First-principles data

## Zn4Te3S (P-43m, cubic)
WC results
remark: doubtful: it includes the strain energy of another functional's geometry
formation energy referenced to the F-43m phases of ZnS and ZnTe: 43.07 meV per atom